First-principles data

TiS3, sheet by HSEsol => theoretical smallest direct gap 1.075 eV
RbBr3 (rubidium bromide) [I4/mmm] by GGA-PBEsol => lattice constant a 4.384 Å, lattice constant c 13.27 Å, density 4.234 g/cm³, mean distance to the nearest neighbour 3.100 Å
TiTa2NbN4 (titanium tantalum niobium nitride) [P2/m], at the lattice parameters of ZrTa2NbN4 by GGA-PBEsol => theoretical band gap 0.0 eV
intermetallic Ni3Cu3Sn2 [Pm] by optB88-vdW => density of states within about 0.2 eV of the Fermi level 0.509 states/eV per atom